Sc6ZnBi2 [P-62m], neutral H interstitial, 27-atom cell by r2SCAN+SOC => density of states within about 0.4 eV of the Fermi level 1.084 states/eV per atom